Simulation summary

Task: estimate the r2SCAN result for Br migration by the interstitial mechanism in rhombohedral LaAlO3 [R-3c] (path: the lowest for long-range travel, charge -1) (remark: rough, as the host's stress is far from linear; a rival form or path lies close; an unconfirmed saddle; it may have changed its form; not checked against measurements).
Answer: Em at -2% biaxial (001) in-plane strain 1.535 eV, lowest migration barrier over all orientations with uniaxial stress along [100] giving -1% strain 1.608 eV and lowest migration barrier over all orientations with uniaxial stress along [100] giving +1% strain 1.711 eV